Calculated properties

DFT-PBEsol predicts that Fe12Co9Ge2C6 (Fm-3m, no. 225) has a density of 8.93 g/cm³, an energy above competing phases of 2 meV/atom and a states at Fermi level of 0.86 per eV per atom.
DFT-r2SCAN gives Be2Si2C3 (I-4m2) a bulk modulus of 221 GPa.
DFT-r2SCAN predicts that Sr5O4Te (Cmcm, no. 63) has a calculated least direct gap of 2.31 eV.
DFT-HSE06 gives ZnMoN2 (P63mc) a calculated least direct gap of 2.10 eV and a calculated band gap with spin-orbit coupling of 0.77 eV.
DFT-r2SCAN predicts that the Al2Ti5N3(01-18) surface (R-3m, no. 166) has a surface energy of 2.06 J/m².
DFT-r2SCAN gives Sc8C3N (R-3m) a calculated band gap of 0.00 eV.
r2SCAN+rVV10 predicts that Ca3MgSe4 (Cmmm, no. 65) has a density of 3.92 g/cm³, an energy above competing phases of 28 meV/atom and a cohesive energy of 4.50 eV/atom.
DFT (LDA) gives Nb3IrB4 (Pmmm, no. 47) a magnetic moment of 0.00 μB per atom.